Sb in place of one Si atom 4.9 Å below the Ni/Si-terminated NiSi(111) surface, axes b < a < c; RPBE on rescaled rev-vdW-DF2 geometries (remark: the same calculation in rev-vdW-DF2 missed its lab check on pure metals); substitution energy (Sb taken from gaseous SbH3 minus 3/2 H2, Si returned to solid Si): 0.43 eV
substitutional Ag on the Si site 0.6 Å below the Ni-terminated δ-Ni2Si(100) surface, axes chosen so that b < a < c; RPBE on rescaled rev-vdW-DF2 geometries (remark: the same calculation in rev-vdW-DF2 missed its lab check on pure metals; the clean slab may be magnetic); substitution energy (Ag taken from solid Ag, Si returned to solid Si): 2.25 eV
O in place of one Si atom in the top plane of the Si-terminated NiSi2(111) surface, O relaxes off the site; RPBE on rescaled rev-vdW-DF2 geometries (remark: the same calculation in rev-vdW-DF2 missed its lab check on pure metals); substitution energy (O taken from gaseous H2O minus H2, Si returned to solid Si): 1.35 eV; segregation energy (from the like site 4.6 Å deep, negative if this site is favored): -0.59 eV
F-doped Ir(100) (one substitutional dopant, site 3.8 Å below the surface); r²SCAN+rVV10 on rescaled rev-vdW-DF2 geometries (remark: the same calculation in rev-vdW-DF2 missed its lab check on pure metals; the real surface reconstructs, unlike this one); substitution energy (F taken from gaseous HF minus ½ H2, Ir returned to solid Ir): 4.39 eV
Cu on Ru's site in amorphous Ru70Ta30, mean over sites; RPBE on r²SCAN geometries (remark: not checked against measurements; a learned potential made the glass); substitution energy (against bulk Cu and bulk Ru): 0.37 eV
Si-terminated PtSi(011) surface with one Si atom at 3.1 Å depth replaced by As, axes chosen so that b < a < c; RPBE on rescaled rev-vdW-DF2 geometries (remark: the same calculation in rev-vdW-DF2 missed its lab check on pure metals); substitution energy (As taken from gaseous AsH3 minus 3/2 H2, Si returned to solid Si): 0.91 eV; segregation energy (from the like site 5.1 Å deep, negative if this site is favored): 0.12 eV
Sb-doped Rh(110) (one substitutional dopant, site 4.0 Å below the surface); rev-vdW-DF2 (remark: this method missed its lab check on pure metals); substitution energy (Sb taken from gaseous SbH3 minus 3/2 H2, Rh returned to solid Rh): -1.84 eV; segregation energy (from the like site 5.2 Å deep, negative if this site is favored): -0.08 eV
one Ti dopant at a first-layer Ta lattice site of the Ta(110) slab; RPBE on rescaled rev-vdW-DF2 geometries (remark: the same calculation in rev-vdW-DF2 missed its lab check on pure metals); substitution energy (Ti taken from solid Ti, Ta returned to solid Ta): -0.16 eV; segregation energy (from the like site 4.6 Å deep, negative if this site is favored): -0.32 eV